First-principles data

HSE06 (relaxed in HSE06) gives interstitial H in amorphous In2O3 (in cells of 150 atoms) (mean over sites, Fermi level at the conduction band minimum, against ½H2) (remark: a learned potential made the glass; not checked against measurements; some of its traps are shallow in r2SCAN, and may ionise in a larger cell) a formation energy (charge -1) of 1.29 eV.

optB88-vdW//rev-vdW-DF2 predicts that SiH3 adsorbed on Si-terminated Mo3Si(110) precovered with 5.9 I per nm² (1.35 nm² cell) (remark: the same calculation in rev-vdW-DF2 missed its lab check on clean surfaces; an adsorbed state may be short-lived) has a formation energy (against SiH4(g) and H2(g)) of 0.43 eV and a change in adsorption energy from the clean surface (positive if weaker) of 1.41 eV.

DD-PBE0 predicts that amorphous indium gallium zinc oxide (In:Ga:Zn = 2:1:1 in atomic ratio) with interstitial fluorine (at a site where it rests at charge -1 as a fluoride ion, with F bonded to In at 2.14 Å, Zn at 2.26 Å, Ga at 2.30 Å, Fermi level at the conduction band minimum, against ½F2) (remark: a learned potential made the glass; not checked against measurements; one site in one model; includes a lasting rearrangement of the glass) has a formation energy (charge -1) of -3.42 eV.

HSE06 predicts that amorphous indium gallium zinc oxide (In:Ga:Zn = 2:1:2 in atomic ratio) with interstitial oxygen (at a site where it rests at charge 0 as a peroxide ion, with O bonded to Zn at 1.99 Å, Zn at 2.05 Å, and O bonded to Ga at 2.10 Å, In at 2.24 Å, Zn at 2.25 Å, Fermi level at the conduction band minimum, against ½O2) (remark: a learned potential made the glass; not checked against measurements, and a related check on crystals missed; one site in one model) has a formation energy (charge -2) of -0.84 eV.

HSE06 predicts that interstitial O near the interface of HfSiO4 on Si(001) (0.7 Å into the Si from interface 2, the lower (001) face of Si against HfSiO4, bonded to 2 Si at charge 0, Fermi level at the VBM of Si, against O2 molecules) (remark: one site in one model; not checked against measurements) has a formation energy (charge 0) of -3.63 eV.

optB88-vdW//rev-vdW-DF2 predicts that CH3O-precovered (7.8 nm⁻²), Si-terminated NbSi2(10-12) with adsorbed SiH3SiHSiH3 (1.53 nm² cell) (remark: the same calculation in rev-vdW-DF2 missed its lab check on clean surfaces; the surface itself rearranges; the layer rearranges into a higher form than its reference, and a lower one may exist) has a formation energy (against SiH4(g) and H2(g)) of 0.89 eV.

RPBE//rev-vdW-DF2 predicts that SiHI2* on Si-terminated Mo5Si3(110) (remark: the same calculation in rev-vdW-DF2 missed its lab check) has a formation energy (against HI(g), SiH4(g) and H2(g)) of -2.13 eV.

HSE06 (relaxed in HSE06) gives O_i in a-InGaZnO4 (quench rate 270 K/ps) (at a site where it rests at charge 0 as a peroxide ion, with O bonded to In at 2.15 Å, In at 2.21 Å, Zn at 2.36 Å, and O bonded to Zn at 1.99 Å, Zn at 2.12 Å, Fermi level at the conduction band minimum, against ½O2) (remark: a learned potential made the glass; not checked against measurements, and a related check on crystals missed; one site in one model) a formation energy (charge 0) of 0.70 eV and a formation energy (charge -2) of -1.14 eV.

r²SCAN gives an O vacancy near the amorphous SiO2/β-Ga2O3(-201) interface (1.2 Å into the β-Ga2O3 from interface 2, at a site bonded to 3 Ga + 1 Si, Fermi level at the VBM of β-Ga2O3, against O2 molecules) (remark: one site in one model; not checked against measurements) a formation energy (charge +1) of 4.04 eV and a formation energy (charge 0) of 6.08 eV.

HSE06 gives an interstitial O atom close to the interface between SiO2 and Si(001) (model no. 3) (6.7 Å into the Si from interface 2, bonded to 2 Si at charge 0, Fermi level at the VBM of Si, against O2 molecules) (remark: one site in one model; not converged with the cell's size; not checked against measurements) a formation energy (charge 0) of -2.78 eV.

HSE06 gives nitrogen vacancy near the a-Al2O3/a-Si3N4 interface (4.1 Å into the amorphous Si3N4 from interface 2, at a site bonded to 2 Si, Fermi level at the VBM of amorphous Si3N4, against N2 molecules) (remark: one site in one model; not checked against measurements) a formation energy (charge +1) of -0.32 eV, a formation energy (charge 0) of 2.61 eV and a formation energy (charge -1) of 5.59 eV.

HISS gives near-interface Hf_In in an a-HfO2/a-In2O3 stack (3.0 Å into the amorphous In2O3 from interface 1, at a site bonded to 6 O, Fermi level at the VBM of amorphous In2O3, against hcp Hf and tetragonal In) (remark: one site in one model; a hybrid's energy for a metal is a doubtful reference; not checked against measurements) a formation energy (charge +2) of -10.43 eV and a formation energy (charge +1) of -9.32 eV.